DFT results

formula & symmetry & system & method & remark & result \\
\hline
ordered Hf$_{0.5}$Zr$_{0.5}$O$_{2}$ & P$\bar{1}$, triclinic & substitutional Sc on the Hf site (Sc$_\text{Hf}$), an ordered alloy & DD-RSH-CAM & this charge state isn't settled & nearest-neighbor Sc-O distance (charge state +3) 2.04 Å; off-center displacement of Sc (charge state +3) 0.32 Å; nearest-neighbor Sc-O distance (charge state +2) 2.02 Å; off-center displacement of Sc (charge state +2) 0.35 Å \\
HCOOH* → CHOH* + O* on Ru(0001) precovered with 1.3 dmbd nm⁻² & - & 1.59 nm² cell, dmbd: 2,3-dimethylbutadiene & rev-vdW-DF2 & this method missed its lab check on clean surfaces' barriers; the clean surface's cell may differ in width & TS energy shift, covered minus clean surface, gas-referenced 0.09 eV \\